Within ωB97X-D3(BJ), gaseous TaH2F3⁺ (doublet, rearranged, cation of: trifluorodihydridotantalum) is found to have a shortest Ta-H distance of 2.279 Å and a shortest Ta-F distance of 1.811 Å.